We ran HSE12s on LaSF(11-20) (#187) (4.1 Å film) and found that its ionisation energy is 7.50 eV. When trigonal BaSi2 is calculated with HSE06, the density of electronic states g(E) within roughly 0.4 eV on either side of the Fermi level is 0.212 states/eV per atom.